First-principles data

PBEsol on rescaled r2SCAN geometries predicts that interstitial P in Ni2Al3 (P-3m1) (P takes a site of Al and pushes that atom out, under 1 bar of P2, if no compound forms) (remark: not checked against measurements; beyond the dilute limit, so only a formal value) has a common logarithm of the equilibrium P-to-host atom ratio in solid solution at 100 °C of 1.6 and a common logarithm of the equilibrium P-to-host atom ratio in solid solution at 400 °C of -1.2.
PBEsol on rescaled RPBE geometries predicts that phosphorus in an interstitial position (P_i) in Co (Fm-3m, no. 225) (FM, p(PH3) = p(H2) = 1 bar, compound formation neglected) (remark: not checked against measurements) has a common logarithm of the equilibrium P-to-host atom ratio in solid solution at 100 °C of -14.0, a common logarithm of the equilibrium P-to-host atom ratio in solid solution at 400 °C of -7.1 and a common logarithm of the equilibrium P-to-host atom ratio in solid solution at 800 °C of -3.8.